First-principles data

We ran HSE on a Si vacancy with added 2 H near the interface of SiO2 on 4H-SiC(11-20) (2.3 Å into the 4H-SiC from interface 1) (remark: one site in one model; this method missed its lab check) and found that its C-13 A_iso for the atom with the most unpaired spin in the -1 charge state is 100.4 MHz.